DFT results

formula; symmetry; case; theory; remark; result
lanthanum yttrium chromium oxide LaYCr₂O₆; R3; -; PBE; -; "directional harmonic mean hole mass ⟨1/mh*⟩⁻¹ 5.545 m₀; highest spin magnetic moment among all atomic sites 2.628 μ_B"
TiBiO3; R-3; -; PBE+D3(BJ); doubtful; directional harmonic mean hole mass ⟨1/mh*⟩⁻¹ 1.915 m₀
TiSiC₂; P6₃mc; under biaxial strain of +1.6% in the (112̄0) plane, other dimensions fixed; PBE; -; "directional harmonic mean hole mass ⟨1/mh*⟩⁻¹ 1.571 m₀; strain-induced change in total energy 7.878 meV per atom; half-trace of the in-plane stress tensor (compression negative) 6.564 GPa"
ordered Mg₀.₂Zn₀.₈S; R3m; -; PBE+D4; -; directional harmonic mean hole mass ⟨1/mh*⟩⁻¹ 0.459 m₀